First-principles data

BaMoOF4 in Pbcm, (001) surface, ending in O over F, from the bulk band edges by HSE06 → electron affinity χ 4.58 eV
K2SnBr6(100) surface in P4/mnc, outermost layer half a layer of Br, subsurface half a layer of Br and K2SnBr2, from the bulk band edges by HSE06 → electron affinity χ 5.00 eV
Ag2HgSnSe2S2(001) surface in C2, outermost layer half a layer of Hg, subsurface Se, from the bulk band edges by r2SCAN+rVV10 → electron affinity χ 5.28 eV
K2Mg2Si2O7(10-10) surface in P-31m, outermost layer KMg, subsurface 2 O, from the bulk band edges by HSE06 → electron affinity χ -1.76 eV
TlHgAsS3 in Cmce, (111) surface, ending in S (out of TlS) over Hg, S, As (out of AsS), S (out of AsS), As (out of AsS), S, Hg, S (out of AsS), Tl, Tl (out of TlS) and S, from the bulk band edges by HSE06 → electron affinity χ 4.22 eV
CaCo2F6(10-10) surface in P-31m, outermost layer half a layer of CaF2, subsurface CoF2, from the bulk band edges by r2SCAN+U → electron affinity χ 2.30 eV
SrCoRuO6(10-11) surface in P312, outermost layer half a layer of O, subsurface 2 O and Ru, from the bulk band edges by r2SCAN+U → electron affinity χ 6.35 eV
cubic ZrO2(211) surface, outermost layer O (out of ZrO2), subsurface ZrO (out of ZrO2) and ZrO2, from the bulk band edges by HSE06 → electron affinity χ 3.68 eV; vs measured: ZrO2 (phase not stated): electron affinity 2.4 eV
Sr2PtIrO6(31-1) surface in C2/m, outermost layer O, subsurface O, O and Sr, from the bulk band edges by r²SCAN → electron affinity χ 4.44 eV
CdSb2(110) surface in Pna21, outermost layer Cd, subsurface CdSb2, from the bulk band edges by r2SCAN+rVV10 → electron affinity χ 3.70 eV
Ge3N4(10-10) surface in P31c, outermost layer 2 Ge, subsurface N, from the bulk band edges by r²SCAN → electron affinity χ 3.79 eV
BaAu2O4(001) surface in I41/a, outermost layer half a layer of Au, subsurface 2 O, from the bulk band edges by r²SCAN → electron affinity χ 3.75 eV
clinosafflorite (CoAs2), (100) facet, outermost layer As, subsurface Co, from the bulk band edges by r²SCAN → electron affinity χ 4.67 eV
Ga2Si2O7(010) surface in P21/c, outermost layer 2 O, subsurface Ga, from the bulk band edges by r²SCAN → electron affinity χ 3.75 eV
keatite (SiO2) in P43212, (100) surface, ending in O over Si and O, from the bulk band edges by r²SCAN → electron affinity χ 2.38 eV; vs measured: SiO2 (phase not stated): electron affinity 0.9 eV
GaIrS(011) surface in Pmn21, outermost layer Ga, subsurface S, from the bulk band edges by r²SCAN → electron affinity χ 4.73 eV
Rb3BP2(001) surface in C2/c, outermost layer Rb, subsurface P, from the bulk band edges by HSE06 → electron affinity χ 0.11 eV
Ba3Mo2O7(001) surface in I4/mmm, outermost layer O, subsurface Ba, from the bulk band edges by r2SCAN+U → electron affinity χ 1.22 eV
NiPtO3(0001) surface in R-3, outermost layer Ni, subsurface 3 O, from the bulk band edges by HSE06 → electron affinity χ 2.78 eV
NiV4S8 in C2/m, (001) surface, ending in 2 S over V, from the bulk band edges by r²SCAN → electron affinity χ 5.54 eV
Li6Nb2O7(212) surface in P-1, outermost layer Li, subsurface LiNbO, from the bulk band edges by r²SCAN → electron affinity χ 2.21 eV
luzonite-type In0.25Ga0.75P(110) surface, outermost layer InGaP2, subsurface P, from the bulk band edges by HSE06 → electron affinity χ 3.53 eV
ScGa(BO3)2(10-11) surface in R-3, outermost layer half a layer of Ga, subsurface O, from the bulk band edges by r²SCAN → electron affinity χ 3.53 eV
BaSrLaBiO6(001) surface in P-1, outermost layer 2 O, subsurface LaBi, from the bulk band edges by HSE06 → electron affinity χ 2.45 eV